Calculated properties

CsYS4 (space group #125) by r2SCAN+rVV10 => formation energy -1.47 eV/atom
Cr2V3O6 (space group #5) by r2SCAN+U => volume 10.2 Å³/atom